First-principles data

Task: estimate the r2SCAN + SOC result for BaO8S2Sr (space group No. 164).
Answer: valence-band spin splitting Δ_v 0.00 meV, valence-band linear Rashba/Dresselhaus spin-splitting coefficient 0.00 eV Å, conduction-band spin splitting 0.00 meV and spin-splitting strength α in the conduction band 0.00 eV Å

Task: estimate the r2SCAN + SOC result for filled skutterudite As12Os4Th.
Answer: valence-band spin splitting Δ_v 0.00 meV, valence-band linear Rashba/Dresselhaus spin-splitting coefficient 0.00 eV Å, conduction-band spin splitting 0.00 meV and spin-splitting strength α in the conduction band 0.00 eV Å

Task: estimate the r2SCAN + SOC result for Ba3GeI2 (space group No. 70).
Answer: valence-band spin splitting Δ_v 0.00 meV, valence-band linear Rashba/Dresselhaus spin-splitting coefficient 0.00 eV Å, conduction-band spin splitting 0.00 meV and spin-splitting strength α in the conduction band 0.00 eV Å

Task: estimate the r2SCAN + SOC result for lanthanum orthotellurate (space group No. 19).
Answer: valence-band spin splitting Δ_v 11 meV and conduction-band spin splitting 0.00 meV

Q: What does r2SCAN + SOC give for C7H7ClN2 (space group Cc)?
A: The valence-band spin splitting Δ_v is 11 meV and the conduction-band spin splitting is 0.00 meV.

Q: What does r2SCAN + SOC give for cesium cadmium zinc chloride (CsCdZnCl5) (space group No. 15)?
A: The valence-band spin splitting Δ_v is 0.00 meV, the valence-band linear Rashba/Dresselhaus spin-splitting coefficient is 0.00 eV Å, the conduction-band spin splitting is 0.00 meV and the spin-splitting strength α in the conduction band is 0.00 eV Å.

Task: estimate the r2SCAN + SOC result for titanium osmium palladium antimonide (Ti2OsPdSb2) (space group No. 122).
Answer: valence-band spin splitting Δ_v 0.00 meV and conduction-band spin splitting 0.00 meV

Task: estimate the r2SCAN + SOC result for C21H28Cl6O3 (space group No. 1).
Answer: valence-band spin splitting Δ_v 0.00 meV and conduction-band spin splitting 1 meV

Task: estimate the r2SCAN + SOC result for barium niobium oxide (Ba2Nb2O7) (space group No. 12).
Answer: valence-band spin splitting Δ_v 0.00 meV, valence-band linear Rashba/Dresselhaus spin-splitting coefficient 0.00 eV Å, conduction-band spin splitting 0.00 meV and spin-splitting strength α in the conduction band 0.00 eV Å

Task: estimate the r2SCAN + SOC result for potassium metaphosphate (space group No. 62).
Answer: valence-band spin splitting Δ_v 0.00 meV, valence-band linear Rashba/Dresselhaus spin-splitting coefficient 0.00 eV Å, conduction-band spin splitting 0.00 meV and spin-splitting strength α in the conduction band 0.00 eV Å

Task: estimate the r2SCAN + SOC result for barium strontium arsenide (BaSrAs2) (space group No. 189).
Answer: valence-band spin splitting Δ_v 0.00 meV and conduction-band spin splitting 0.00 meV

Q: What does r2SCAN + SOC give for Mg2ZnTe3 (space group Cc)?
A: The valence-band spin splitting Δ_v is 0.00 meV and the conduction-band spin splitting is 0.00 meV.

Task: estimate the r2SCAN + SOC result for sodium calcium cerium selenide (Na2CaCeSe4) (space group No. 10).
Answer: valence-band spin splitting Δ_v 0.00 meV, valence-band linear Rashba/Dresselhaus spin-splitting coefficient 0.00 eV Å, conduction-band spin splitting 0.00 meV and spin-splitting strength α in the conduction band 0.00 eV Å

Task: estimate the r2SCAN + SOC result for Tl5GaF8 (space group F-43m).
Answer: valence-band spin splitting Δ_v 12 meV, conduction-band spin splitting 7 meV and spin-splitting strength α in the conduction band 0.18 eV Å

Q: What does r2SCAN + SOC give for αII-vanadyl phosphate?
A: The valence-band spin splitting Δ_v is 0.00 meV, the valence-band linear Rashba/Dresselhaus spin-splitting coefficient is 0.00 eV Å, the conduction-band spin splitting is 0.00 meV and the spin-splitting strength α in the conduction band is 0.00 eV Å.

Q: What does r2SCAN + SOC give for AsGa3O7 (space group No. 160)?
A: The valence-band spin splitting Δ_v is 0.00 meV and the conduction-band spin splitting is 0.00 meV.

Task: estimate the r2SCAN + SOC result for GaO6PbSb (space group No. 163).
Answer: valence-band spin splitting Δ_v 0.00 meV, valence-band linear Rashba/Dresselhaus spin-splitting coefficient 0.00 eV Å, conduction-band spin splitting 0.00 meV and spin-splitting strength α in the conduction band 0.00 eV Å

Q: What does r2SCAN + SOC give for LiInAl2Cl8 (space group P-3m1)?
A: The valence-band spin splitting Δ_v is 0.00 meV, the valence-band linear Rashba/Dresselhaus spin-splitting coefficient is 0.00 eV Å, the conduction-band spin splitting is 0.00 meV and the spin-splitting strength α in the conduction band is 0.00 eV Å.

Task: estimate the r2SCAN + SOC result for C11H5F4NO (space group No. 2).
Answer: valence-band spin splitting Δ_v 0.00 meV, valence-band linear Rashba/Dresselhaus spin-splitting coefficient 0.00 eV Å, conduction-band spin splitting 0.00 meV and spin-splitting strength α in the conduction band 0.00 eV Å

Task: estimate the r2SCAN + SOC result for PbTcO4I (space group C2/m).
Answer: valence-band spin splitting Δ_v 0.00 meV, valence-band linear Rashba/Dresselhaus spin-splitting coefficient 0.00 eV Å, conduction-band spin splitting 0.00 meV and spin-splitting strength α in the conduction band 0.00 eV Å

Q: What does r2SCAN + SOC give for cesium rubidium potassium hydride (Cs2Rb3KH6) (space group No. 12)?
A: The valence-band spin splitting Δ_v is 0.00 meV, the valence-band linear Rashba/Dresselhaus spin-splitting coefficient is 0.00 eV Å, the conduction-band spin splitting is 0.00 meV and the spin-splitting strength α in the conduction band is 0.00 eV Å.

Q: What does r2SCAN + SOC give for F6HgSiTl2 (space group No. 12)?
A: The valence-band spin splitting Δ_v is 0.00 meV, the valence-band linear Rashba/Dresselhaus spin-splitting coefficient is 0.00 eV Å, the conduction-band spin splitting is 0.00 meV and the spin-splitting strength α in the conduction band is 0.00 eV Å.

Task: estimate the r2SCAN + SOC result for AgFSeSn (space group No. 129).
Answer: valence-band spin splitting Δ_v 0.00 meV, valence-band linear Rashba/Dresselhaus spin-splitting coefficient 0.00 eV Å, conduction-band spin splitting 0.00 meV and spin-splitting strength α in the conduction band 0.00 eV Å

Task: estimate the r2SCAN + SOC result for InPS4 (space group No. 2).
Answer: valence-band spin splitting Δ_v 0.00 meV, valence-band linear Rashba/Dresselhaus spin-splitting coefficient 0.00 eV Å, conduction-band spin splitting 0.00 meV and spin-splitting strength α in the conduction band 0.00 eV Å

Task: estimate the r2SCAN + SOC result for cesium rubidium magnesium hydride (Cs2RbMg3H9) (space group No. 166).
Answer: valence-band spin splitting Δ_v 0.00 meV, valence-band linear Rashba/Dresselhaus spin-splitting coefficient 0.00 eV Å, conduction-band spin splitting 0.00 meV and spin-splitting strength α in the conduction band 0.00 eV Å

Q: What does r2SCAN + SOC give for NOSrY (space group No. 57)?
A: The valence-band spin splitting Δ_v is 0.00 meV, the valence-band linear Rashba/Dresselhaus spin-splitting coefficient is 0.00 eV Å, the conduction-band spin splitting is 0.00 meV and the spin-splitting strength α in the conduction band is 0.00 eV Å.

Q: What does r2SCAN + SOC give for CsNaTlSb (space group R3m)?
A: The valence-band spin splitting Δ_v is 220 meV and the conduction-band spin splitting is 250 meV.

Task: estimate the r2SCAN + SOC result for actinium aluminum molybdenum oxide (AcAlMoO6) (space group No. 149).
Answer: valence-band spin splitting Δ_v 87 meV, valence-band linear Rashba/Dresselhaus spin-splitting coefficient 0.43 eV Å and conduction-band spin splitting 0.00 meV

Task: estimate the r2SCAN + SOC result for O3PbS2 (space group No. 61).
Answer: valence-band spin splitting Δ_v 0.00 meV, valence-band linear Rashba/Dresselhaus spin-splitting coefficient 0.00 eV Å, conduction-band spin splitting 0.00 meV and spin-splitting strength α in the conduction band 0.00 eV Å

Task: estimate the r2SCAN + SOC result for AgB2AsO6 (space group C2/c).
Answer: valence-band spin splitting Δ_v 0.00 meV, valence-band linear Rashba/Dresselhaus spin-splitting coefficient 0.00 eV Å, conduction-band spin splitting 0.00 meV and spin-splitting strength α in the conduction band 0.00 eV Å

Q: What does r2SCAN + SOC give for sodium beryllium antimonide (NaBeSb) (space group No. 194)?
A: The valence-band spin splitting Δ_v is 0.00 meV, the valence-band linear Rashba/Dresselhaus spin-splitting coefficient is 0.00 eV Å, the conduction-band spin splitting is 0.00 meV and the spin-splitting strength α in the conduction band is 0.00 eV Å.

Task: estimate the r2SCAN + SOC result for CaPS4 (space group P-1).
Answer: valence-band spin splitting Δ_v 0.00 meV, valence-band linear Rashba/Dresselhaus spin-splitting coefficient 0.00 eV Å, conduction-band spin splitting 0.00 meV and spin-splitting strength α in the conduction band 0.00 eV Å